First-principles data

Within DFT-r2SCAN, a dilute Zn solute in delta-TaN in Fm-3m (remark: it replaces Ta) is found to have a heat of solution at saturation of 0.20 eV and a change of volume of -2.2 Å³ per solute atom.